Simulation summary

We ran r2SCAN+D3(BJ)+SOC on the neutral Se vacancy (V_Se) (site 8 of 8) in trigonal Pt5SSe8Te (space group P3m1) (periodic cell with 45 atoms) and found that its DOS within ~0.4 eV of EF is 0.236 states/eV per atom.
We ran HSE06 on tetragonal Pd4Ni5 (space group I4/mmm) and found that its DOS within ~0.2 eV of EF is 0.331 states/eV per atom, its degree of spin polarisation around EF is -39.88 % and its maximum spin magnetic moment on a single atom is 1.014 Bohr magnetons.